Simulation summary

Experimentally, unstrained PtS (P42/mmc) has a band gap of 0.64 eV (thermal gap). HISS+SOC predicts that PtS (P42/m) (biaxially strained by +0.75% in the (001) plane) has a calculated smallest direct gap of 1.875 eV, an energy relative to the unstrained cell of 1.661 meV/atom and a mean in-plane stress, positive in tension of 2.080 GPa.
DFT (r2SCAN) predicts that Co2NiAl (P4/mmm) (-1% uniaxial strain along [110]) (remark: without LO-TO splitting) has a highest zone-center phonon of 364 cm⁻¹.